formula, symmetry, experiment, theory, remark, calculated bandgap energy [eV]
Hg3S2Te, Imm2, -, hybrid DFT (HSE06), -, 0.00
Cs2Se2Zn, Ibam, -, hybrid DFT (HSE06), -, 3.10
SmGaTe2, R-3m, -, hybrid DFT (HSE06), 4f levels left out, 0.34
arsenic(III) selenide (As2Se3), Pnma, As2Se3 (amorphous): optical gap = 1.73 eV (optical absorption and reflectivity), HSE06+D3, -, 1.18
BGa31O48, P1, -, r2SCANh, -, 3.93
Ba7Bi2O2Pb, I4/mmm, -, DFT (r2SCAN), -, 0.00
Zn(NO3)2·2H2O, P21/c, -, DD-r2SCANH with spin-orbit coupling, -, 8.18
Ag2AlBSe4, I-4, -, DD-r2SCANH with spin-orbit coupling, -, 2.66